formula & system & theory & remark & E$_B$(Ru 3d5/2) (E$_F$ = 0, calibrated to one experimental line) [eV] & XPS chemical shift of Ru 3d5/2 from the substrate component [eV] \\
\hline
(2×2)-O_hcp/Ru(0001) at θ_O = 0.25 & surface Ru atom (bonded to 9 Ru, and to N of the adsorbate; 1.1 Å below the adsorbate-free surface's top heavy atom) beside intact adsorbed HNMe2, coverage = 0.99/nm2 & RPBE ΔSCF on r²SCAN+rVV10 geometries & its lab check passed, but had no case like this & 279.69 & -0.31 \\